Simulation summary

Q: What does TASK on r2SCAN+rVV10 geometries give for (0001)-oriented wurtzite AlN between shorted (111)-oriented platinum electrodes (8 cation planes thick, fcc Pt strained to fit the film, abrupt single-domain model, with 1/3 N removed for each outermost cation at its top interface, polarized toward the top interface) (remark: the same calculation in HSE06 missed its lab check; an electrode reconstructed)?
A: The Φn (P pointing away from the interface) is 4.31 eV, the n-type SBH (polarization into the interface) is 1.96 eV, the p-type Schottky barrier with polarisation pointing away from the interface is 1.63 eV and the hole Schottky barrier height with polarization pointing toward the interface is 3.99 eV.

Task: estimate the TASK on r2SCAN+rVV10 geometries result for a shorted capacitor of wurtzite Al0.86B0.14N (0001) between Rh(111) electrodes (8 cation planes thick, ordered alloy with zigzag chains of the rarer cation, fcc Rh strained to fit the film, abrupt single-domain model) (remark: the same calculation in HSE06 missed its lab check).
Answer: Φn (P pointing away from the interface) 4.58 eV, n-type SBH (polarization into the interface) 3.58 eV, p-type Schottky barrier with polarisation pointing away from the interface 1.50 eV and hole Schottky barrier height with polarization pointing toward the interface 2.49 eV